SrLa2Cu3Ag3 (P-62m) was studied in rMS-RPBEl, where its computed E_g equals 0.0 eV. Within MACE-MPA-0 (machine-learned potential), a neutral Sb vacancy (3-fold site) in KV3Sb5 (P6/mmm) (27-atom cell, from the pure elements) is found to have a formation energy E_f of 1.2 eV.